Simulation summary

## a-InGaZnO₄ cooled at a rate of 270 × 10¹² K/s, O atom (bonded to 2 In and 1 Ga; 2.67 Å from the defect) at interstitial H (charge -1; as a hydroxyl; nearest metals Ga at 2.3 Å, Ga at 2.8 Å, In at 3.3 Å, In at 3.3 Å and In at 3.6 Å)
LAK on r²SCAN geometries results
remark: such values missed their lab check; a learned potential made the glass; metals trap two of the electrons, and in HSE06 such forms are almost never as stable as charge +1
quadrupole coupling C_Q of ¹⁷O: 2.38 MHz